- SO₂ adsorbed on clean cubic TaN(100) (distorted), 0.65 intact molecules per nm²: vdW-DF2 (remark: distant slab atoms move, so it may depend on the cell's size; the thin slab distorts; the surface is metastable, as it has a lower form) shortest O_ads–Ta_surf bond distance 2.11 Å